Formula, Space group, Theory, CBM effective mass [m_0]
In2Hf2O7, C2/m, PBEsol, 0.46